r2SCAN and r2SCAN+rVV10 run on WMoSeS3 [P-6m2] finished: εs = 11.6